formula  system  theory  remark  Ga 2p binding energy relative to the average for gallium in the defect-free film [eV]
amorphous InGaZnO4 of low density (5.53 g/cm³)  Ga atom (neighbours O at 1.84, 1.86, 1.87 and 1.89 Å; nearest metal Zn at 3.05 Å), defect-free, quenched sample 6  LAK ΔSCF on r2SCAN geometries  not checked against measurements; a learned potential made the glass  0.21